BaGeAsP in I2₁2₁2₁, No. 24 was studied in r2SCAN+D3(BJ) (remark: doubtful: it includes the strain energy of another functional's geometry), where its formation energy referenced to the I4̄2d phases of BaGeP₂ and BaGeAs₂ equals 5.608 meV per atom.
The point defect V_Ga⁰ (next to 4 P) in Ga₃Al₃P₄As₂ in Pm, No. 6 (24-atom cell, μi = μi(pure element)) was studied in LDA (remark: doubtful: it includes the strain energy of another functional's geometry), where its formation enthalpy equals 4.4 eV.
Within HSE06, the point defect Zn_Si in full-Heusler Co₂FeSi (substituted fraction x = 1/8) is found to have a substitution energy of 1.4 eV.
Within BEEF-vdW, the point defect N_C (site 1 of 2) in ordered Ge₀.₅Si₅.₅C in R3m, No. 160 (substituted fraction x = 1/6) (remark: doubtful: it includes the strain energy of another functional's geometry) is found to have a substitution energy of -1.2 eV.